Computed values

* CsKPdC2 (P3m1): DFT-r2SCAN shear modulus G 12 GPa, modulus of elasticity in tension 32 GPa
* VFeSi₄ (P6₂22): DFT-r2SCAN shear modulus G 111 GPa, modulus of elasticity in tension 275 GPa
* Dy₂MgPd₂ (P4/mbm): DFT-r2SCAN shear modulus G 26 GPa, modulus of elasticity in tension 69 GPa
* zirconium germanate (ZrGeO₄) (Cmmm): DFT-r2SCAN shear modulus G 115 GPa, modulus of elasticity in tension 296 GPa
* GaAl2C (P63/mmc): DFT-r2SCAN shear modulus G 57 GPa, modulus of elasticity in tension 146 GPa
* Bi₆TeO₁₂ (R3̄): DFT-r2SCAN shear modulus G 26 GPa, modulus of elasticity in tension 69 GPa
* NaMgBr₃ (Pnma): DFT-r2SCAN shear modulus G 15 GPa, modulus of elasticity in tension 39 GPa
* Ta₃NbMo₂C₂N₄ (Pm): DFT-r2SCAN shear modulus G 245 GPa, modulus of elasticity in tension 597 GPa